Calculated properties

RPBE//PBE0-D3(BJ) run on gas-phase reaction Al(C2H5)Br2 → Al(C2H5)Br + Br (remark: not checked against measurements) finished: 298 K enthalpy of reaction = 382.1 kJ mol⁻¹